DFT results

GaAs (gallium(III) arsenide), Ta replacing Ga (Ta_Ga), charge +1, spin 1/2, about D2d symmetry, nucleus: As with 4 Ga at 2.45 to 2.46 Å, 4.7 Å from the atom with the most spin, mean of 8 alike
functional: DD-PBE0 on HSE06 geometries
remark: the isotropic part lacks core polarization
⁷⁵As isotropic hfcc: 2.01 MHz
⁷⁵As anisotropic HFCC (A∥ − A_iso)/2: 0.68 MHz